{"compound": "Cu substituting for Al at the Σ11 (113)[1-10] symmetric tilt grain boundary of L1₂ Al3Sc", "system": "solute concentration per unit boundary area: 1.81 nm⁻²", "method": "DFT (r2SCAN)", "remark": "the solute's site lies off the boundary plane", "shortest Cu-Al distance [Å]": 2.60, "shortest Cu-Sc distance [Å]": 2.87, "Bader charge of the Cu solute [e]": -0.99, "expansion normal to the boundary, relative to the clean one [Å]": -0.06}